aqueous [Al(C2H7O7P2)(H2O)4]²⁺, octahedral, singlet, ligand bound by 2 phosphoryl O, protonated at alcohol O and phosphoryl O ×3; ligand, in any protonation state: 1-hydroxyethane-1,1-diphosphonate; ωB97M-V/SMD//B3LYP-D4 with no outer waters; intrinsic atomic orbital charge on Al 1.50 e; intrinsic atomic orbital charge on the 1-hydroxyethane-1,1-diphosphonate ligand -0.33 e; mean intrinsic atomic orbital charge per water ligand 0.21 e; intrinsic atomic orbital charge on the most positive H 0.459 e
Al(C<sub>6</sub>H<sub>8</sub>N<sub>3</sub>O<sub>2</sub>)(H<sub>2</sub>O)<sub>3</sub>²⁺ (aq), octahedral, singlet, ligand bound by 1 amine N, 1 carboxyl O and 1 ring N, protonated at ring N; ligand, in any protonation state: L-histidinate; ωB97M-V/SMD//B3LYP-D4 with no outer waters; intrinsic atomic orbital charge on Al 1.47 e; intrinsic atomic orbital charge on the L-histidinate ligand -0.15 e; mean intrinsic atomic orbital charge per water ligand 0.23 e; intrinsic atomic orbital charge on the most positive H 0.459 e
aqueous [Al(C<sub>6</sub>H<sub>4</sub>O<sub>2</sub>)(OH)(H<sub>2</sub>O)<sub>3</sub>] complex, octahedral, singlet, ligand bound by 2 phenolic O; ligand, in any protonation state: catecholate; ωB97M-V/SMD//B3LYP-D4 with no outer waters; intrinsic atomic orbital charge on Al 1.45 e; intrinsic atomic orbital charge on the catecholate ligand -1.37 e; mean intrinsic atomic orbital charge per water ligand 0.19 e; intrinsic atomic orbital charge on the hydroxide ligand -0.64 e; intrinsic atomic orbital charge on the most positive H 0.442 e
Al(C<sub>3</sub>H<sub>6</sub>NO<sub>3</sub>)(H<sub>2</sub>O)<sub>4</sub>²⁺ (aq), octahedral, singlet, ligand bound by 1 amine N and 1 carboxyl O, protonated at alcohol O; ligand, in any protonation state: L-serinate; ωB97M-V/SMD//B3LYP-D4 with no outer waters; intrinsic atomic orbital charge on Al 1.51 e; intrinsic atomic orbital charge on the L-serinate ligand -0.34 e; mean intrinsic atomic orbital charge per water ligand 0.21 e; intrinsic atomic orbital charge on the most positive H 0.458 e
Al(C<sub>2</sub>H<sub>4</sub>NO<sub>2</sub>)(H<sub>2</sub>O)<sub>4</sub>²⁺ (aq), octahedral, singlet, ligand bound by 1 O on N and 1 carbonyl O, protonated at amide N; ligand, in any protonation state: acetohydroxamate; ωB97M-V/SMD//B3LYP-D4 with no outer waters; intrinsic atomic orbital charge on Al 1.52 e; intrinsic atomic orbital charge on the acetohydroxamate ligand -0.40 e; mean intrinsic atomic orbital charge per water ligand 0.22 e; intrinsic atomic orbital charge on the most positive H 0.460 e
aqueous [Al(C6H5O2)(H2O)4]²⁺, octahedral, singlet, ligand bound by 1 phenolic O and 1 phenolic OH, protonated at coordinated phenolic O; ligand, in any protonation state: catecholate; ωB97M-V/SMD//B3LYP-D4 with no outer waters; intrinsic atomic orbital charge on Al 1.54 e; intrinsic atomic orbital charge on the catecholate ligand -0.45 e; mean intrinsic atomic orbital charge per water ligand 0.23 e; intrinsic atomic orbital charge on the most positive H 0.461 e
Al(CH<sub>3</sub>O<sub>3</sub>S)(H<sub>2</sub>O)<sub>5</sub>²⁺ (aq), octahedral, singlet, ligand bound by 1 sulfuryl O; ligand, in any protonation state: methanesulfonate; ωB97M-V/SMD//B3LYP-D4 with no outer waters; intrinsic atomic orbital charge on Al 1.53 e; intrinsic atomic orbital charge on the methanesulfonate ligand -0.62 e; mean intrinsic atomic orbital charge per water ligand 0.22 e; intrinsic atomic orbital charge on the most positive H 0.461 e
Al(C<sub>3</sub>H<sub>3</sub>O<sub>4</sub>)(H<sub>2</sub>O)<sub>4</sub>²⁺ (aq), octahedral, singlet, ligand bound by 2 carboxyl O, protonated at carboxyl O; ligand, in any protonation state: malonate; ωB97M-V/SMD//B3LYP-D4 with no outer waters; intrinsic atomic orbital charge on Al 1.53 e; intrinsic atomic orbital charge on the malonate ligand -0.44 e; mean intrinsic atomic orbital charge per water ligand 0.23 e; intrinsic atomic orbital charge on the most positive H 0.460 e
aqueous [Al(C6H5O7)(OH)(H2O)2]⁻, octahedral, singlet, ligand bound by 1 alcohol OH and 2 carboxyl O, protonated at coordinated alcohol O; ligand, in any protonation state: citrate; ωB97M-V/SMD//B3LYP-D4 with no outer waters; intrinsic atomic orbital charge on Al 1.45 e; intrinsic atomic orbital charge on the citrate ligand -2.21 e; mean intrinsic atomic orbital charge per water ligand 0.19 e; intrinsic atomic orbital charge on the hydroxide ligand -0.63 e; intrinsic atomic orbital charge on the most positive H 0.447 e
aqueous [Al(C4H4O4)(H2O)5]⁺, octahedral, singlet, ligand bound by 1 carboxyl O; ligand, in any protonation state: succinate; ωB97M-V/SMD//B3LYP-D4 with no outer waters; intrinsic atomic orbital charge on Al 1.52 e; intrinsic atomic orbital charge on the succinate ligand -1.36 e; mean intrinsic atomic orbital charge per water ligand 0.17 e; intrinsic atomic orbital charge on the most positive H 0.458 e
Al(H<sub>3</sub>SiO<sub>4</sub>)<sub>2</sub>(H<sub>2</sub>O)<sub>4</sub>⁺ (aq), octahedral, singlet, ligand bound by 2 O, protonated at O ×6; ligand, in any protonation state: silicate; ωB97M-V/SMD//B3LYP-D4 with no outer waters; intrinsic atomic orbital charge on Al 1.47 e; mean intrinsic atomic orbital charge per H3SiO4 ligand -0.56 e; mean intrinsic atomic orbital charge per water ligand 0.16 e; intrinsic atomic orbital charge on the most positive H 0.442 e
Al(C<sub>2</sub>H<sub>3</sub>O<sub>2</sub>)(OH)(H<sub>2</sub>O)<sub>4</sub>⁺ (aq), octahedral, singlet, ligand bound by 1 carboxyl O; ligand, in any protonation state: acetate; ωB97M-V/SMD//B3LYP-D4 with no outer waters; intrinsic atomic orbital charge on Al 1.49 e; intrinsic atomic orbital charge on the acetate ligand -0.58 e; mean intrinsic atomic orbital charge per water ligand 0.18 e; intrinsic atomic orbital charge on the hydroxide ligand -0.62 e; intrinsic atomic orbital charge on the most positive H 0.446 e
AlF<sub>2</sub>(H<sub>2</sub>O)<sub>4</sub>⁺ (aq), octahedral coordination, spin singlet; ωB97M-V/SMD//B3LYP-D4 with no outer waters; intrinsic atomic orbital charge on Al 1.57 e; mean intrinsic atomic orbital charge per F ligand -0.70 e; mean intrinsic atomic orbital charge per water ligand 0.21 e; intrinsic atomic orbital charge on the most positive H 0.448 e
aqueous [Al(C<sub>2</sub>H<sub>3</sub>O<sub>2</sub>)<sub>3</sub>(H<sub>2</sub>O)<sub>3</sub>] complex, octahedral, singlet, ligand bound by 3 carboxyl O; ligand, in any protonation state: acetate; ωB97M-V/SMD//B3LYP-D4 with no outer waters; intrinsic atomic orbital charge on Al 1.45 e; mean intrinsic atomic orbital charge per acetate ligand -0.58 e; mean intrinsic atomic orbital charge per water ligand 0.10 e; intrinsic atomic orbital charge on the most positive H 0.434 e